Simulation summary

Formula; Space group; Case; Method; Result; measured
Cd3PbSe4; Pm-3m; -; HSE06 hybrid DFT; incompressibility 61 GPa; -
zinc(II) iodide; P-3m1; -; HSE06+D3; theoretical minimum direct band gap 3.350 eV; ZnI2 (I41/acd): band gap = 4.75 eV
dicalcium cuprate; Immm; +1% axial strain in the [001] direction; PET-MAD-S 1.6 (machine-learned potential); "strain energy 0.791 meV per atom; uniaxial stress (tension positive) 2.031 GPa"; -
γ-caesium lead triiodide; -; +0.5% isotropic strain within the (001) plane; DFT (PBEsol); "strain energy 0.159 meV per atom; average in-plane stress (tensile positive) 0.114 GPa"; -
diindium trioxide; R-3; -; DFT (PBEsol); frequency of the lowest Γ-point optical mode (negative values denote imaginary frequencies) 107.7 cm⁻¹; -
Sc2Mn2RuSn; C2/m; -; HISS; "density of electronic states g(E) within roughly 0.4 eV on either side of the Fermi level 0.318 states/eV per atom; spin polarization around the Fermi energy -28.55 %; largest local spin magnetic moment μ_spin 4.242 Bohr magnetons"; -
anti-CdI2-type dititanium monoxide; -; uniaxial strain ∥ [1-100]: +2%, transverse dimensions constant; DFT (PBEsol); "density of electronic states g(E) within roughly 0.2 eV on either side of the Fermi level 0.371 states/eV per atom; mean Fermi speed 3.564 10⁵ m/s; strain energy 4.991 meV per atom; uniaxial stress (tension positive) 6.567 GPa"; -
In2Ga3AsBi4; Imm2; on the lattice of In2Ga3AsSb4; r2SCAN meta-GGA; "nearest-neighbor distance averaged over all atoms 2.650 Å; mean distance between the bismuth site and the 4 closest atoms 2.726 Å"; -
Ca3La3As2PS3; Cm; -; HSE06 hybrid DFT; "mass density 4.249 g/cm³; nearest-neighbor distance averaged over all atoms 2.946 Å; unit-cell parameter a 7.350 Å; lattice parameter b 12.73 Å; c-axis lattice parameter 7.228 Å; β (conventional cell) 109.8 deg"; -
PbCdSe2; P4/nmm; -; DFT (PBEsol); frequency of the lowest Γ-point optical mode (negative values denote imaginary frequencies) -32.07 cm⁻¹; -
carborundum; Cmmm; +0.8% isotropic strain within the (001) plane; r2SCAN+D3(BJ); "longest C–X distance (X = first-shell neighbor) 1.372 Å; strain along the (001) plane normal -0.200 %"; -
CsSrCO3F; P-6m2; -; DD-RSH-CAM; theoretical minimum direct band gap 9.076 eV; -